* surface reaction MoCl5_ad → MoCl4_ad + Cl_ad on Si-terminated MoSi2(112) (tetragonal phase) in the presence of 7.3 coadsorbed H per nm², 1.24 nm² cell: harmonic transition-state theory on optB88-vdW//rev-vdW-DF2 (remark: the same calculation in rev-vdW-DF2 missed its lab check on clean surfaces' barriers; the surface itself rearranges; the layer rearranges into a higher form than its reference, and a lower one may exist; may be too fast, as any rise to the separated fragments isn't counted) log10 γ (reaction probability per gas-phase collision with the surface, no blocking by the layer, 300 °C) 0.0
* Mo(110) (clean surface), reaction MoOCl4 → MoOCl3* + Cl* at a full inhibitor layer of trimethoxy(propyl)silane (bound by Si(nPr)(OMe)3 → SiC5H13O2* + CH2O* + ½ H2; 2.0 per nm²), less one molecule per cell,, 1.54 nm² cell, gas at 10 Pa: transition-state theory on rev-vdW-DF2//r2SCAN+rVV10 (remark: not checked against measurements; an upper limit; with estimated vibrations) log10 of the reactive uptake coefficient at 400 °C 0.0
* H⁻ production by DEA to gas-phase BH(OH2) with B(OH2) as the neutral fragment: B2GP-PLYP-D3(BJ)//ωB97X-D3(BJ) (remark: not checked against measurements; a structure keeps a stray imaginary mode; the neutral has a lower form) E_th (thermochemical, 0 K) 3.02 eV
* amorphous SiO2 with 4.1 OH/nm², diethyl sulfide adsorbed, 1.45 nm² cell: HSE06-D3(BJ)//r2SCAN+rVV10 (remark: not checked against measurements; one patch of a glass that a learned potential made; the slab has a lower form) ΔE_ads for the molecularly adsorbed state (negative = stable) -1.10 eV
* Ba-alloyed SrTiO3 perovskite with 2 Ba on the Sr sublattice per 8 formula units, one quasi-random cell, stress-free, space group Cm, pseudocubic axes a ≤ b ≤ c: PBEsol on r2SCAN+rVV10 geometries (remark: not checked against measurements) mean Z*_aa(Ba) 2.76 e, mean Born charge of barium in the b direction 2.76 e, average dynamical effective charge of barium in the c direction 2.76 e, mean Z*_aa(Sr) 2.56 e, mean Born charge of strontium in the b direction 2.57 e, average dynamical effective charge of strontium in the c direction 2.57 e
* bare Pt(111), reaction Hacac → C5H7O2* + H* (by C-H scission, with further changes of bonds; Hacac = acetylacetone (enol)), 1.07 nm² cell, gas at 10 Pa: transition-state theory on r2SCAN+rVV10 (remark: this method missed its lab check on sticking probabilities; assumes that the H is carried off; its electronic state is in doubt; other bonds change too; with estimated vibrations) log10 of the site-normalized net reaction rate in s⁻¹ at 150 °C, with competing channels neglected 4.4, log10 of the site-normalized net reaction rate in s⁻¹ at 250 °C, with competing channels neglected 4.4, log10 of the site-normalized net reaction rate in s⁻¹ at 350 °C, with competing channels neglected 4.3, log10 of the site-normalized net reaction rate in s⁻¹ at 450 °C, with competing channels neglected 4.0
* RuOF4 + CH3OH → Ru(CH3O)(OH)F4 (addition, gas phase): transition-state theory with Eckart tunneling on r2SCAN-D4//ωB97X-D3(BJ) (remark: not checked against measurements; spin-contaminated; needs a change of spin, so may be far slower; may be far slower at low pressure) log10 of the high-pressure-limit rate constant (cm³ molecule⁻¹ s⁻¹) for the triplet pathway at 100 °C -20.3, log10 of the high-pressure-limit rate constant (cm³ molecule⁻¹ s⁻¹) for the triplet pathway at 200 °C -18.8, log10 of the high-pressure-limit rate constant (cm³ molecule⁻¹ s⁻¹) for the triplet pathway at 300 °C -17.8, log10 of the high-pressure-limit rate constant (cm³ molecule⁻¹ s⁻¹) for the triplet pathway at 400 °C -17.0
* the reaction Rh(cod)(Cp)* → Rh(cyclo[CCHCHCHCH])(cod)* + H* on Rh(111) precovered with 5.1 H per nm², 1.57 nm² cell, cod: 1,5-cyclooctadiene: RPBE//rev-vdW-DF2 (remark: the barrier may be too high, as the path starts above the reactants' lowest state; the reactant is unbound in this method, so this means little) intrinsic activation energy of the surface step, from the adsorbed reactant 0.61 eV
* monoclinic HfO2 (P21/c), Al on Hf's site, net spin 2 μB at charge +1 and 1 μB at charge 0: HSE06 (remark: the same atoms are lower as another defect; from an extrapolated curve; such values missed their lab check) Franck–Condon relaxation energy in charge state +1 after a vertical transition from charge state 0 0.98 eV, Huang–Rhys S of the final charge state +1 after a vertical transition at the geometry of charge state 0 29
* Co(CO)3(NO) on the Si(100)-(2×1):Cl surface, one Cl on every dimer atom, coverage 0.85 per nm², intact: r2SCAN+rVV10 shortest non-bonded adsorbate Co to surface Cl distance 3.63 Å
* a free-standing (101) film of 8 cation layers cut from polar orthorhombic (Pca21) ZrO2, polar axis c, in-plane lattice relaxed, with areas as cut, with 1 × (OH⁻ added on the positive face and H⁺ added on the negative face) per 37 Å² cell: r2SCAN+rVV10 (remark: not checked against measurements) ⟨d_bond⟩ in cation layer 7 from the P+ face 2.130 Å, ⟨d_bond⟩ in cation layer 8 from the P+ face 2.076 Å
* amorphous Si3N4 with 4.3×10¹⁴ cm⁻² NH2 and 4.3×10¹⁴ cm⁻² NH, full inhibitor layer of methanesulfonic acid (bound by MeSO3H + NH2* → CH3SO3* + NH3), 1.16 nm² cell, 3.4 molecules per nm²: r2SCAN+rVV10 (remark: one patch of a glass that a learned potential made; the slab has a lower form) maximum pinhole diameter after loss of the most weakly bound molecule 4.8 Å, fraction of surface area covered by the molecules' vdW spheres 0.76, largest opening diameter 2.8 Å, mean molecular height above the surface, measured to the topmost atom 2.9 Å
* the reaction SiI3OC(CH3)(CHC(CH3)(O))* → SiI2OC(CH3)(CHC(CH3)(O))* + I* on Ni/Si-terminated NiSi(111): optB88-vdW//rev-vdW-DF2 (remark: not checked against measurements; a lower, chelated state may have been missed) reaction energy for separately adsorbed reactants and products -1.61 eV
* Ti (titanium) (P6_3/mmc), in tension along [2-1-10], other stresses relaxed: r2SCAN (remark: in r2SCAN the structure is unstable, or nearly so, even before it's strained) interatomic distance for the most elongated Ti–Ti neighbor pair under 0% tensile strain 2.936 Å, interatomic distance for the most elongated Ti–Ti neighbor pair under 1% tensile strain 2.965 Å, interatomic distance for the most elongated Ti–Ti neighbor pair under 2.5% tensile strain 3.009 Å, interatomic distance for the most elongated Ti–Ti neighbor pair under 5% tensile strain 3.083 Å, interatomic distance for the most elongated Ti–Ti neighbor pair under 6.2% tensile strain 3.119 Å, interatomic distance for the most elongated Ti–Ti neighbor pair under 7.5% tensile strain 3.156 Å
* a 3-atom Bi cluster on Cu(100), lowest form found, unreacted with the surface: r2SCAN+rVV10 (remark: this method missed its lab check) island binding energy per atom with respect to well-separated adatoms (> 0 if bound) 0.08 eV, adatom detachment energy (one atom, final state an isolated adatom) 0.04 eV, average binding energy per atom of the supported cluster, free-atom reference (positive = bound) 3.46 eV
* OH⁻-induced splitting of the Ge–N bond in the oxidized germanium nitride surface model Ge(OH)3-NHGe(OH)3 under aqueous conditions, 3 further explicit waters, etchant at 1 mol/L, associative path: r2SCAN-D4/SMD//B3LYP-D4 (remark: this method missed its lab check; in ωB97M-V/SMD it lies below a neighboring minimum, so is no barrier from that side) relative Gibbs energy of TS4 (Ge-N bond breaking, 25 °C, separated reactants set to zero) -18.2 kJ mol⁻¹
* bare Ru(0001) slab, surface Ru atom (bonded to 9 Ru, and to Cl and W of the adsorbate; 0.1 Å above the adsorbate-free surface's top heavy atom; one of 2 alike) beside reacted WCl5 (split into Cl3W (on Ru) and 2 × Cl (on Ru)), coverage 0.99 per nm²: RPBE ΔSCF on r2SCAN+rVV10 geometries (remark: its lab check passed, but had no case like this; other products may be lower) Ru 3d5/2 binding energy (referenced to the Fermi level, calibrated to one measured line) 279.71 eV, Ru 3d5/2 binding energy shift relative to the substrate peak -0.28 eV
* ordered Hf0.5Zr0.5O2 (P-1), B(O) center, an ordered alloy, on the 2i site with 1 Hf + 2 Zr + 1 O neighbours at a mean 2.20 Å: DD-RSH-CAM (remark: an unsure finite-size correction) charge-state transition level (5+/3+) referenced to the VBM 3.99 eV, charge-state transition level (5+/3+) under the CBM 2.53 eV
* amorphous SiO2 with one OH group to six Si (modelled as Si36O75H6), reaction Si-O + H2O → Si-OH + H-O of one molecule with one Si-O bond, at one 1.61 Å bond picked as typical, with the attacked Si bonded to 4 O, and the leaving O to 2 Si at an angle of 171° to the bond: r2SCAN on r2SCAN+rVV10 geometries (remark: barely checked against measurements; the glass is a bond-switching model; probably about 0.2 eV too low, to judge by coupled cluster on molecules) E_TS (vs. free gas + empty glass) 1.34 eV, E_a (from the molecule's lowest state next to the bond) 1.60 eV
* amorphous Al2O3 with 7.2 OH groups/nm², surface O atom (bonded to H and 2 Al; accepting an H bond from O, donating an H bond to Cl, donating an H bond to O; 2.5 Å below the adsorbate-free surface's top heavy atom) beside reacted ClF3 (split into ClFO (with O from the slab, with no bond to the surface) and 2 × F (on Al)), coverage 0.90 per nm²: PBEsol ΔSCF on r2SCAN+rVV10 geometries (remark: its lab check passed, but had no case like this; one small patch, and a learned potential made the glass; the surface is metastable, as it has a lower form; other products may be lower) O 1s core ionization energy (relative to the vacuum level of the surface with no adsorbate, calibrated using one experimental peak) 538.15 eV, O 1s binding energy shift relative to the substrate peak 2.11 eV
* a-InGaZnO (In:Ga:Zn = 2:1:1) with one O atom replaced by N, at an O site originally bonded to Ga at 1.79 Å, Zn at 1.93 Å, In at 2.08 Å, Fermi level at the conduction band minimum, against ½N2 and ½O2: DD-PBE0 (remark: a learned potential made the glass; not checked against measurements, and a related check on crystals missed; a single hole may be bound too weakly; one site in one model) E^f (q = 0) 4.67 eV
* amorphous indium gallium zinc oxide with an atomic ratio of In:Ga:Zn = 5:1:3, O atom (bonded to 3 In at 2.05 to 2.11 Å), defect-free, quenched sample 4: HSE06 on r2SCAN geometries (remark: such values missed their lab check; a learned potential made the glass) ¹⁷O QCC (C_Q) 6.26 MHz
* the gas-phase ion-pair formation e⁻ + GeCl4(py) → GeCl4⁻ + pyridine⁺ + e⁻, py: pyridine: PBE0-D3(BJ)//ωB97X-D3(BJ) (remark: not checked against measurements) E_th (thermochemical, 0 K) 7.14 eV
* amorphous indium gallium zinc oxide with an atomic ratio of In:Ga:Zn = 1:1:2, O atom (bonded to 2 In and 1 Zn; to 2 In and 2 Zn without the defect; 2.80 Å from the defect) at an O vacancy holding two H (charge 0; as two H on metals; the missing O was bonded to 1 In, 1 Ga and 2 Zn; nearest metals In at 1.9 Å, Zn at 2.4 Å, Zn at 2.4 Å, Ga at 2.7 Å and Zn at 3.4 Å): r2SCAN (remark: not checked against measurements; a learned potential made the glass; includes a lasting rearrangement of the glass; with the core hole its sign may differ) ΔE_B(O 1s, initial state) with respect to the pristine-film O average -0.27 eV, initial-state contribution to the O 1s binding energy shift, referenced to the same atom with no defect present -0.11 eV